Computed values

According to PBEsol on HSE06 geometries, a substitutional Tc impurity at the Zn site in wurtzite ZnO (space group P63mc, No. 186) (+1 charge state, spin-2, near-Cs symmetry) has a total oxygen spin population of 0.83 electrons, a total technetium spin population of 2.94 electrons and a total zinc spin population of 0.23 electrons. At the PBEsol on HSE06 geometries level, Tc on Sn's site in rutile SnO2 (space group P42/mnm) (charge +1, spin 1, about C2h symmetry) shows a total oxygen spin population of 0.47 electrons, a total tin spin population of 0.08 electrons and a total technetium spin population of 1.45 electrons. According to DD-PBE0 on HSE06 geometries, the Y-Y pair (Y_Ti–Y_Ti) in anatase TiO2 (space group I41/amd, No. 141) (defect charge -1, electron spin 1/2, point symmetry ~C1) has a total oxygen spin population of 1.04 electrons, a total titanium spin population of -0.04 electrons and a total yttrium spin population of 0.00 electrons. According to HSE06, Y on Zr's site next to a vacancy of O in ZrSiO4 (space group I41/amd) (charge 0, spin 1/2, about Cs symmetry) (remark: this charge is never the stable one) has a total oxygen spin population of 0.32 electrons, a total silicon spin population of 0.55 electrons, a total yttrium spin population of 0.06 electrons and a total zirconium spin population of 0.06 electrons.